Simulation summary

| Formula | Symmetry | System | Method | Remark | Substitution energy E_sub [eV] |
|---|---|---|---|---|---|
| MgIn2Bi | #123 | thallium substituting for indium (Tl_In), 1-in-16 replacement | MACE-MPA-0 (machine-learned potential) | - | 0.04 |
| SnGe2Te3 | #8 | carbon substituting for germanium (C_Ge) (site 4 of 4), 1-in-12 replacement | r2SCAN+rVV10+SOC | doubtful: it includes the strain energy of another functional's geometry | 4.12 |
| CsCl-type RuAl | - | zirconium substituting for aluminum (Zr_Al), 1-in-16 replacement | PBEsol | - | -0.08 |
| RuB2 | Pmmn | W substituting for Ru, 1 in 8 | HSE06 | - | 0.09 |
| ordered In0.4Ga0.6P0.4Sb0.6 | #8 | cadmium substituting for indium (Cd_In) (next to 2 P and 2 Sb), 1-in-6 replacement | LDA | doubtful: it includes the strain energy of another functional's geometry | 0.36 |
| Rb2AcLaS4 | #10 | iodine substituting for sulfur (I_S) (next to 2 Ac, 1 La and 3 Rb), 1-in-16 replacement | r²SCAN | - | 1.91 |
| ordered PbS0.5Se0.5 | #47 | chlorine substituting for selenium (Cl_Se) (site 2 of 2), 1-in-6 replacement | MACE-MPA-0 (machine-learned potential) | - | -0.55 |
| Cd6S5Se | #10 | bromine substituting for selenium (Br_Se), 1-in-4 replacement | r2SCAN+D4 | - | -0.50 |
| MgAl2O4 spinel | #227 | manganese substituting for aluminum (Mn_Al), 1-in-16 replacement | r²SCAN | - | 3.56 |
| Rb3FeO3 | #12 | tin substituting for iron (Sn_Fe), 1-in-6 replacement | r2SCAN+rVV10 | doubtful: it includes the strain energy of another functional's geometry | 0.83 |
| ZrSnS2Se2 | #12 | chlorine substituting for selenium (Cl_Se) (next to 1 Sn and 2 Zr), 1-in-8 replacement | HSE06+D3(BJ) | - | -1.25 |
| NbSe2 | P63/mmc | Ge substituting for Se (site 2 of 2), 1 in 32 | rVV10 | doubtful | 2.33 |
| ordered Ba0.5Ca0.5RhGe | #99 | antimony substituting for germanium (Sb_Ge) (site 2 of 2), 1-in-8 replacement | PBEsol | - | 0.14 |
| HfZr4NbN6 | #156 | selenium substituting for nitrogen (Se_N) (site 6 of 6), 1-in-18 replacement | MACE-MPA-0 (machine-learned potential) | - | 2.71 |
| LiNbO3-type ZnTiO3 | #161 | chromium substituting for titanium (Cr_Ti), 1-in-8 replacement | r2SCAN+rVV10 | - | 4.03 |
| Sc8Ru2Al | Cm | W substituting for Sc (5-fold site), 1 in 24 | r2SCAN+D3(BJ) | - | 1.96 |
| Mg3V2O8 | Cmce | Ir substituting for V, 1 in 4 | PBEsol | - | 8.76 |
| KNa2PO3S | Cm | Cl substituting for S, 1 in 4 | r2SCAN+D3(BJ)-ATM | - | 0.83 |
| CsVN2 | #227 | niobium substituting for vanadium (Nb_V), 1-in-8 replacement | r2SCAN+rVV10 | - | 0.02 |
| ZnO | - | molybdenum substituting for zinc (Mo_Zn), 1-in-18 replacement | HSE06 | doubtful: it includes the strain energy of another functional's geometry | 3.48 |
| ordered Ta1.5Nb1.5WC2 | #156 | zirconium substituting for tantalum (Zr_Ta) (site 2 of 3), 1-in-12 replacement | PBEsol | - | 0.06 |
| Y5Zn2Bi | #140 | zirconium substituting for yttrium (Zr_Y) (14-fold site), 1-in-20 replacement | r2SCAN+SOC | doubtful: it includes the strain energy of another functional's geometry | 0.82 |
| FeCoAl2 | #51 | tin substituting for aluminum (Sn_Al) (next to 2 Co and 6 Fe), 1-in-16 replacement | PBEsol | - | 1.32 |
| SnSi4C5 | Cm | B substituting for C (site 2 of 5), 1 in 15 | SCAN | doubtful: it includes the strain energy of another functional's geometry | 1.68 |
| Pd7ZnAs2Te2 | C2/m | Ni substituting for Pd (6-fold site), 1 in 28 | r²SCAN | - | 0.39 |
| YMn2Pd9 | #123 | zinc substituting for palladium (Zn_Pd) (site 2 of 4), 1-in-18 replacement | PBEsol | not the ground state | -0.84 |
| Hf6ZrN7 | #12 | oxygen substituting for nitrogen (O_N) (site 3 of 4), 1-in-21 replacement | SevenNet-0 (machine-learned potential) | - | -0.83 |
| La9InAl2 | P4/mmm | Y substituting for La (site 3 of 4), 1 in 18 | HSE06 | doubtful: it includes the strain energy of another functional's geometry | 0.13 |
| ZrIBr2 | Ama2 | Cl substituting for I, 1 in 8 | TM | doubtful: it includes the strain energy of another functional's geometry | -0.81 |
| USi3 | #221 | strontium substituting for uranium (Sr_U), 1-in-8 replacement | PBEsol | doubtful | 2.49 |
| A15 Nb3Ge | #223 | rhodium substituting for germanium (Rh_Ge), 1-in-8 replacement | r2SCAN-L | doubtful: it includes the strain energy of another functional's geometry | -0.10 |
| In5N2As3 | Cm | C substituting for N, 1 in 6 | PBEsol | - | 1.93 |